First-principles data

- amorphous InGaZnO4 of low density (5.24 g/cm³), In atom (neighbours O at 2.07, 2.11, 2.15, 2.16 and 2.21 Å; nearest metal Ga at 2.98 Å; 7.3 Å from the defect) at an O vacancy holding two H (charge +1; as one H on metal and a hydroxyl; the missing O was bonded to 1 In, 1 Ga and 1 Zn; nearest metals Ga at 1.7 Å, Zn at 2.0 Å, Zn at 2.9 Å, In at 3.0 Å and In at 3.6 Å): r2SCAN meta-GGA (remark: not checked against measurements; a learned potential made the glass; this method's Ga and In couplings were 30 to 70% too small in two measured radicals; the isotropic part lacks core polarization) ¹¹⁵In Fermi contact hyperfine coupling 100 MHz, ¹¹⁵In HFCC (smallest-magnitude principal component) 99.0 MHz, principal hyperfine parameter A_ii of ¹¹⁵In (second largest in magnitude) 100 MHz, largest-magnitude principal value of the ¹¹⁵In hyperfine tensor 101 MHz
- amorphous oxide with a metal composition of In:Ga:Zn = 1:4:1, In atom (neighbours O at 2.11, 2.11, 2.13, 2.16, 2.30 and 2.33 Å; nearest metal Ga at 3.03 Å; 3.62 Å from the defect) at an O vacancy (charge +1; the missing O was bonded to 2 Ga and 1 Zn; nearest metals Zn at 1.8 Å, Ga at 1.8 Å, Ga at 2.3 Å, Zn at 3.5 Å and In at 3.6 Å): r2SCAN meta-GGA (remark: not checked against measurements; a learned potential made the glass; this method's Ga and In couplings were 30 to 70% too small in two measured radicals; the isotropic part lacks core polarization; this form is never the stable one in HSE06) ¹¹⁵In Fermi contact hyperfine coupling 44.3 MHz, ¹¹⁵In HFCC (smallest-magnitude principal component) 43.6 MHz, principal hyperfine parameter A_ii of ¹¹⁵In (second largest in magnitude) 43.6 MHz, largest-magnitude principal value of the ¹¹⁵In hyperfine tensor 45.5 MHz
- indium gallium oxide (amorphous, 1 In per 1 Ga), In atom (neighbours O at 2.06, 2.12, 2.17, 2.19, 2.30 and 2.45 Å; nearest metal In at 3.16 Å; 5.32 Å from the defect) at an O vacancy (charge +1; the missing O was bonded to 2 In and 1 Ga; nearest metals In at 2.0 Å, Ga at 3.1 Å, In at 3.1 Å, Ga at 3.2 Å and Ga at 3.2 Å): LAK on r2SCAN geometries (remark: not checked against measurements; a learned potential made the glass; the isotropic part lacks core polarization; this form is never the stable one in HSE06) ¹¹⁵In Fermi contact hyperfine coupling 46.2 MHz, ¹¹⁵In HFCC (smallest-magnitude principal component) 45.5 MHz, principal hyperfine parameter A_ii of ¹¹⁵In (second largest in magnitude) 45.9 MHz, largest-magnitude principal value of the ¹¹⁵In hyperfine tensor 47.1 MHz
- amorphous oxide with a metal composition of In:Ga:Zn = 1:2:1, In atom (neighbours O at 2.10, 2.10, 2.15, 2.29 and 2.52 Å; nearest metal Ga at 2.90 Å; 4.45 Å from the defect) at an O vacancy holding one H (charge 0; as H on metal; the missing O was bonded to 1 In, 1 Ga and 1 Zn; nearest metals In at 2.0 Å, Zn at 2.1 Å, Ga at 2.5 Å, Ga at 3.2 Å and Zn at 3.5 Å): HSE06 on r2SCAN geometries (remark: not checked against measurements; a learned potential made the glass; this method's Ga and In couplings were 30 to 70% too small in two measured radicals; the isotropic part lacks core polarization; this form is never the stable one in HSE06) ¹¹⁵In Fermi contact hyperfine coupling 1365 MHz, ¹¹⁵In HFCC (smallest-magnitude principal component) 1304 MHz, principal hyperfine parameter A_ii of ¹¹⁵In (second largest in magnitude) 1308 MHz, largest-magnitude principal value of the ¹¹⁵In hyperfine tensor 1482 MHz
- amorphous oxide with a metal composition of In:Ga:Zn = 3:1:1, In atom (neighbours O at 2.12, 2.18, 2.19, 2.23, 2.25 and 2.30 Å; nearest metal Zn at 3.10 Å; 4.81 Å from the defect) at an O vacancy (charge +1; the missing O was bonded to 1 In and 3 Zn; nearest metals In at 2.1 Å, Zn at 2.2 Å, Zn at 2.5 Å, Zn at 2.7 Å and Zn at 3.3 Å): LAK on r2SCAN geometries (remark: not checked against measurements; a learned potential made the glass; it may ionize in a larger cell; the isotropic part lacks core polarization; this form is never the stable one in HSE06) ¹¹⁵In Fermi contact hyperfine coupling 147 MHz, ¹¹⁵In HFCC (smallest-magnitude principal component) 145 MHz, principal hyperfine parameter A_ii of ¹¹⁵In (second largest in magnitude) 145 MHz, largest-magnitude principal value of the ¹¹⁵In hyperfine tensor 150 MHz
- amorphous oxide with a metal composition of In:Ga:Zn = 1:1:2, In atom (neighbours O at 2.05, 2.12, 2.19, 2.22, 2.26 and 2.35 Å; nearest metal Zn at 3.02 Å; 4.73 Å from the defect) at an O vacancy (charge +1; the missing O was bonded to 2 In and 2 Zn; nearest metals Zn at 1.9 Å, In at 2.0 Å, In at 2.5 Å, Zn at 3.0 Å and Ga at 3.4 Å): r2SCAN meta-GGA (remark: not checked against measurements; a learned potential made the glass; this method's Ga and In couplings were 30 to 70% too small in two measured radicals; the isotropic part lacks core polarization; this form is never the stable one in HSE06) ¹¹⁵In Fermi contact hyperfine coupling 95.2 MHz, ¹¹⁵In HFCC (smallest-magnitude principal component) 92.6 MHz, principal hyperfine parameter A_ii of ¹¹⁵In (second largest in magnitude) 93.2 MHz, largest-magnitude principal value of the ¹¹⁵In hyperfine tensor 99.7 MHz
- amorphous oxide with a metal composition of In:Ga:Zn = 1:1:4, In atom (neighbours O at 2.11, 2.11, 2.12, 2.14 and 2.17 Å; nearest metal In at 3.15 Å; 3.03 Å from the defect) at an O vacancy (charge +1; the missing O was bonded to 1 In and 2 Zn; nearest metals Zn at 1.8 Å, In at 1.9 Å, Zn at 1.9 Å, Zn at 2.9 Å and In at 3.0 Å): HSE06 on r2SCAN geometries (remark: not checked against measurements; a learned potential made the glass; this method's Ga and In couplings were 30 to 70% too small in two measured radicals; the isotropic part lacks core polarization; this form is never the stable one in HSE06) ¹¹⁵In Fermi contact hyperfine coupling -21.0 MHz, ¹¹⁵In HFCC (smallest-magnitude principal component) -20.3 MHz, principal hyperfine parameter A_ii of ¹¹⁵In (second largest in magnitude) -21.0 MHz, largest-magnitude principal value of the ¹¹⁵In hyperfine tensor -21.6 MHz
- amorphous oxide with a metal composition of In:Ga:Zn = 4:1:1, In atom (neighbours O at 2.02, 2.12, 2.25 and 2.43 Å; H at 1.80 Å; nearest metal In at 3.27 Å; 1.8 Å from the defect) at an O vacancy holding one H (charge 0; as H on metal; the missing O was bonded to 3 In and 1 Ga; nearest metals In at 2.1 Å, In at 2.4 Å, Ga at 2.6 Å, In at 3.0 Å and In at 3.0 Å): r2SCAN meta-GGA (remark: not checked against measurements; a learned potential made the glass; this method's Ga and In couplings were 30 to 70% too small in two measured radicals; the isotropic part lacks core polarization; this form is never the stable one in HSE06) ¹¹⁵In Fermi contact hyperfine coupling 124 MHz, ¹¹⁵In HFCC (smallest-magnitude principal component) 117 MHz, principal hyperfine parameter A_ii of ¹¹⁵In (second largest in magnitude) 117 MHz, largest-magnitude principal value of the ¹¹⁵In hyperfine tensor 138 MHz
- amorphous In-Ga oxide (In:Ga = 1:2), In atom (neighbours O at 2.07, 2.08, 2.12, 2.14 and 2.39 Å; nearest metal Ga at 3.14 Å; 5.3 Å from the defect) at an O vacancy (charge +1; the missing O was bonded to 1 In and 2 Ga; nearest metals Ga at 1.7 Å, In at 1.9 Å, Ga at 2.3 Å, In at 2.7 Å and Ga at 3.5 Å): HSE06 on r2SCAN geometries (remark: not checked against measurements; a learned potential made the glass; this method's Ga and In couplings were 30 to 70% too small in two measured radicals; the isotropic part lacks core polarization; this form is never the stable one in HSE06) ¹¹⁵In Fermi contact hyperfine coupling 65.4 MHz, ¹¹⁵In HFCC (smallest-magnitude principal component) 64.0 MHz, principal hyperfine parameter A_ii of ¹¹⁵In (second largest in magnitude) 64.3 MHz, largest-magnitude principal value of the ¹¹⁵In hyperfine tensor 67.9 MHz
- amorphous oxide with a metal composition of In:Ga:Zn = 1:3:2, In atom (neighbours O at 2.10, 2.10, 2.10, 2.15 and 2.27 Å; nearest metal Ga at 2.98 Å; 4.73 Å from the defect) at an O vacancy (charge +1; the missing O was bonded to 1 In and 2 Ga; nearest metals In at 2.1 Å, Ga at 2.1 Å, Ga at 2.8 Å, Ga at 3.2 Å and Ga at 3.3 Å): HSE06 on r2SCAN geometries (remark: not checked against measurements; a learned potential made the glass; it may ionize in a larger cell; this method's Ga and In couplings were 30 to 70% too small in two measured radicals; the isotropic part lacks core polarization; this form is never the stable one in HSE06) ¹¹⁵In Fermi contact hyperfine coupling 262 MHz, ¹¹⁵In HFCC (smallest-magnitude principal component) 258 MHz, principal hyperfine parameter A_ii of ¹¹⁵In (second largest in magnitude) 258 MHz, largest-magnitude principal value of the ¹¹⁵In hyperfine tensor 271 MHz
- amorphous oxide with a metal composition of In:Ga:Zn = 2:3:1, In atom (neighbours O at 2.11, 2.11, 2.12, 2.19 and 2.25 Å; nearest metal In at 3.14 Å; 2.17 Å from the defect) at an O vacancy (charge +1; the missing O was bonded to 3 In; nearest metals In at 1.7 Å, In at 2.2 Å, In at 2.3 Å, Ga at 3.1 Å and Zn at 3.4 Å): r2SCAN meta-GGA (remark: not checked against measurements; a learned potential made the glass; this method's Ga and In couplings were 30 to 70% too small in two measured radicals; the isotropic part lacks core polarization; this form is never the stable one in HSE06) ¹¹⁵In Fermi contact hyperfine coupling 357 MHz, ¹¹⁵In HFCC (smallest-magnitude principal component) 340 MHz, principal hyperfine parameter A_ii of ¹¹⁵In (second largest in magnitude) 343 MHz, largest-magnitude principal value of the ¹¹⁵In hyperfine tensor 387 MHz
- amorphous oxide with a metal composition of In:Ga:Zn = 10:1:1, In atom (neighbours O at 2.05, 2.08 and 2.08 Å; nearest metal In at 3.21 Å; 3.77 Å from the defect) with the most spin in its sphere at an O vacancy holding one H (charge 0; as H on metal; the missing O was bonded to 3 In; nearest metals In at 2.1 Å, In at 2.1 Å, In at 3.1 Å, In at 3.7 Å and Ga at 3.7 Å): HSE06 on r2SCAN geometries (remark: not checked against measurements; a learned potential made the glass; it may ionize in a larger cell; this method's Ga and In couplings were 30 to 70% too small in two measured radicals; the isotropic part lacks core polarization; this form is never the stable one in HSE06) ¹¹⁵In Fermi contact hyperfine coupling 5366 MHz, ¹¹⁵In HFCC (smallest-magnitude principal component) 5291 MHz, principal hyperfine parameter A_ii of ¹¹⁵In (second largest in magnitude) 5293 MHz, largest-magnitude principal value of the ¹¹⁵In hyperfine tensor 5515 MHz
- indium zinc oxide (amorphous, 2 In per 1 Zn), In atom (neighbours O at 2.11, 2.12, 2.16, 2.19, 2.19 and 2.32 Å; nearest metal Zn at 2.97 Å; 3.42 Å from the defect) at interstitial H (charge 0; as H on metal; nearest metals Zn at 1.7 Å, In at 2.1 Å, Zn at 3.0 Å, Zn at 3.3 Å and In at 3.4 Å): HSE06 on r2SCAN geometries (remark: a learned potential made the glass; the structure isn't a minimum in HSE06; this method's Ga and In couplings were 30 to 70% too small in two measured radicals; the isotropic part lacks core polarization; this form is never the stable one in HSE06) ¹¹⁵In Fermi contact hyperfine coupling -33.9 MHz, ¹¹⁵In HFCC (smallest-magnitude principal component) -33.6 MHz, principal hyperfine parameter A_ii of ¹¹⁵In (second largest in magnitude) -33.9 MHz, largest-magnitude principal value of the ¹¹⁵In hyperfine tensor -34.2 MHz
- indium zinc oxide (amorphous, 1 In per 2 Zn), In atom (neighbours O at 2.12, 2.17, 2.18, 2.19 and 2.20 Å; nearest metal Zn at 2.87 Å; 2.19 Å from the defect) at an O vacancy (charge +1; the missing O was bonded to 3 In and 2 Zn; nearest metals Zn at 1.8 Å, In at 2.2 Å, In at 2.4 Å, Zn at 2.5 Å and In at 2.7 Å): HSE06 on r2SCAN geometries (remark: not checked against measurements; a learned potential made the glass; it may ionize in a larger cell; this method's Ga and In couplings were 30 to 70% too small in two measured radicals; the isotropic part lacks core polarization; this form is never the stable one in HSE06) ¹¹⁵In Fermi contact hyperfine coupling 1156 MHz, ¹¹⁵In HFCC (smallest-magnitude principal component) 1108 MHz, principal hyperfine parameter A_ii of ¹¹⁵In (second largest in magnitude) 1110 MHz, largest-magnitude principal value of the ¹¹⁵In hyperfine tensor 1250 MHz
- amorphous oxide with a metal composition of In:Ga:Zn = 5:1:6, In atom (neighbours O at 2.09, 2.09, 2.10, 2.14 and 2.34 Å; nearest metal Zn at 2.90 Å; 2.5 Å from the defect) at an O vacancy (charge +1; the missing O was bonded to 2 In and 2 Zn; nearest metals In at 2.0 Å, Zn at 2.0 Å, In at 2.5 Å, Zn at 2.7 Å and Zn at 3.1 Å): r2SCAN meta-GGA (remark: not checked against measurements; a learned potential made the glass; it may ionize in a larger cell; this method's Ga and In couplings were 30 to 70% too small in two measured radicals; the isotropic part lacks core polarization; this form is never the stable one in HSE06) ¹¹⁵In Fermi contact hyperfine coupling 457 MHz, ¹¹⁵In HFCC (smallest-magnitude principal component) 444 MHz, principal hyperfine parameter A_ii of ¹¹⁵In (second largest in magnitude) 446 MHz, largest-magnitude principal value of the ¹¹⁵In hyperfine tensor 481 MHz
- amorphous oxide with a metal composition of In:Ga:Zn = 2:1:3, In atom (neighbours O at 2.06, 2.09, 2.11, 2.13 and 2.17 Å; nearest metal Ga at 2.86 Å; 4.71 Å from the defect) at an O vacancy holding one H (charge 0; as H on metal; the missing O was bonded to 1 In and 3 Zn; nearest metals Zn at 1.9 Å, Zn at 2.2 Å, In at 2.2 Å, Zn at 2.4 Å and Zn at 3.2 Å): r2SCAN meta-GGA (remark: not checked against measurements; a learned potential made the glass; it may ionize in a larger cell; this method's Ga and In couplings were 30 to 70% too small in two measured radicals; the isotropic part lacks core polarization; this form is never the stable one in HSE06) ¹¹⁵In Fermi contact hyperfine coupling 119 MHz, ¹¹⁵In HFCC (smallest-magnitude principal component) 115 MHz, principal hyperfine parameter A_ii of ¹¹⁵In (second largest in magnitude) 115 MHz, largest-magnitude principal value of the ¹¹⁵In hyperfine tensor 126 MHz